First-principles data

PBEsol on HSE06 geometries run on wurtzite GaN in P63mc, Li on Ga's site next to Mn on Ga's site, charge 0, spin 1, about Cs symmetry, nucleus: Ga with 4 N at 1.93 to 2.02 Å, 3.19 Å from the atom with the most spin (remark: the isotropic part lacks core polarization) finished: isotropic hf interaction constant a of ⁶⁹Ga = 24.1 MHz, b(⁶⁹Ga) (axial hf term, A∥ = a + 2b) = 1.60 MHz
r2SCAN on HSE06 geometries run on beta-gallium(III) oxide in C2/m, rhenium replacing gallium, charge +2, spin 1, on the Ga site with 6 O at a mean 2.00 Å, about C1 symmetry, nucleus: Ga with 4 O at 1.82 to 1.87 Å, 3.4 Å from the atom with the most spin (remark: the isotropic part lacks core polarization; in a test radical the isotropic part was over 25% off the all-electron value) finished: isotropic hf interaction constant a of ⁶⁹Ga = 32.2 MHz, b(⁶⁹Ga) (axial hf term, A∥ = a + 2b) = 1.94 MHz
r2SCAN on HSE06 geometries run on zinc-blende gallium(III) phosphide in F-43m, complex formed by magnesium replacing gallium and a phosphorus vacancy defect, charge -1, spin 1/2, about Cs symmetry, nucleus: Ga with 4 P at 2.35 to 2.36 Å, 3.95 Å from the atom with the most spin, mean of 2 alike (remark: the isotropic part lacks core polarization; in a test radical the isotropic part was over 25% off the all-electron value) finished: isotropic hf interaction constant a of ⁶⁹Ga = 119 MHz, b(⁶⁹Ga) (axial hf term, A∥ = a + 2b) = 6.41 MHz
r2SCAN on HSE06 geometries run on zinc-blende gallium(III) arsenide in F-43m, titanium interstitial, charge +1, spin 3/2, about Td symmetry, nucleus: Ga with 4 As at 2.39 to 2.53 Å and 1 Ti at 2.63 Å, 2.63 Å from the atom with the most spin, mean of 4 alike (remark: the isotropic part lacks core polarization; in a test radical the isotropic part was over 25% off the all-electron value) finished: isotropic hf interaction constant a of ⁶⁹Ga = 9.74 MHz, b(⁶⁹Ga) (axial hf term, A∥ = a + 2b) = 5.14 MHz